Calculated properties

Compound  Symmetry  expt.  Method  Result
CuAlGeSiN4  Pc  -  r²SCAN+rVV10  density 4.96 g/cc; signed distance to the hull of all other phases (positive above) 56 meV atom⁻¹; atomization energy per atom 5.31 eV/atom
nickel monosulfide  Fm-3m  NiS (millerite, R3m): cohesive energy = 4.12 eV per atom; NiS (phase not stated): density = 5500 kg/m³  DFT-r2SCAN  density 4.51 g/cc; signed distance to the hull of all other phases (positive above) 80 meV atom⁻¹; atomization energy per atom 4.21 eV/atom; density of states at the Fermi level 0.87 per eV per atom
MgFe2As2  P42/nmc  -  DFT-r2SCAN  density 4.76 g/cc; atomization energy per atom 3.59 eV/atom
CsZnSb  P63/mmc  -  r²SCAN+rVV10  density 4.97 g/cc; signed distance to the hull of all other phases (positive above) -80 meV atom⁻¹; atomization energy per atom 2.26 eV/atom
BaPr3Cu4  P3m1  -  r²SCAN+rVV10  density 6.17 g/cc; signed distance to the hull of all other phases (positive above) 76 meV atom⁻¹; density of states at the Fermi level 0.69 per eV per atom
RuPtAl2  P21  -  DFT-r2SCAN  density 10.27 g/cc; signed distance to the hull of all other phases (positive above) 189 meV atom⁻¹; atomization energy per atom 5.61 eV/atom; density of states at the Fermi level 0.23 per eV per atom
Ti2Ta  P6/mmm  -  DFT-r2SCAN  density 8.67 g/cc; signed distance to the hull of all other phases (positive above) 51 meV atom⁻¹; atomization energy per atom 5.73 eV/atom; density of states at the Fermi level 0.76 per eV per atom
Tl3GeO6  Cmc21  -  DFT-r2SCAN  density 9.12 g/cc; signed distance to the hull of all other phases (positive above) 73 meV atom⁻¹; atomization energy per atom 3.75 eV/atom; density of states at the Fermi level 0.12 per eV per atom
indium monosulfide  Pbca  InS (orthorhombic, Pnnm): density = 5.2 g/cm³ (298 K)  r²SCAN+rVV10  density 5.04 g/cc; signed distance to the hull of all other phases (positive above) 10 meV atom⁻¹; atomization energy per atom 3.54 eV/atom
LiPdH2  R-3m  -  DFT-r2SCAN  density 5.68 g/cc; signed distance to the hull of all other phases (positive above) 116 meV atom⁻¹; atomization energy per atom 2.86 eV/atom; density of states at the Fermi level 0.14 per eV per atom
Y9Sn4S10  Cmmm  -  DFT-r2SCAN  density 4.89 g/cc; signed distance to the hull of all other phases (positive above) 45 meV atom⁻¹; atomization energy per atom 5.35 eV/atom; density of states at the Fermi level 0.35 per eV per atom
AlCr(BO3)2  C2/m  -  DFT-r2SCAN  density 3.77 g/cc; signed distance to the hull of all other phases (positive above) 55 meV atom⁻¹; atomization energy per atom 6.34 eV/atom
Ir4ZnGa2Ge3  P21212  -  DFT-r2SCAN  density 12.86 g/cc; signed distance to the hull of all other phases (positive above) 27 meV atom⁻¹; atomization energy per atom 5.10 eV/atom; density of states at the Fermi level 0.05 per eV per atom
Sc2Tc3Al  P63/mmc  -  DFT-r2SCAN  density 6.76 g/cc; signed distance to the hull of all other phases (positive above) -20 meV atom⁻¹; atomization energy per atom 5.52 eV/atom; density of states at the Fermi level 0.63 per eV per atom
Ag4Bi3  Immm  -  vdW-DF3-opt2  density 10.93 g/cc; signed distance to the hull of all other phases (positive above) 115 meV atom⁻¹; density of states at the Fermi level 0.35 per eV per atom
CrTi2V2O8  P1  -  r²SCAN+U  density 4.67 g/cc; signed distance to the hull of all other phases (positive above) 27 meV atom⁻¹